Simulation summary

an O vacancy holding one H in amorphous InGaZnO4, charge +1, with H bonded to Ga at 1.60 Å, Zn at 2.18 Å, In at 2.29 Å, and 2.44 Å from the nearest O by DFT-r2SCAN (remark: a learned potential made the glass; this method's wavenumbers just missed their lab check) → top harmonic frequency among the H vibrations 1757 cm-1, net Bader charge of H -0.46 e
H at an interstitial site in amorphous In-Ga-Zn oxide (In:Ga:Zn = 1:3:6 at. ratio), in charge state -1, with hydrogen bound to three zinc atoms (1.69, 1.91, 2.00 Å) and 2.58 Å from the nearest oxygen by DFT-r2SCAN (remark: a learned potential made the glass; this method's wavenumbers just missed their lab check) → top harmonic frequency among the H vibrations 1260 cm-1, net Bader charge of H -0.45 e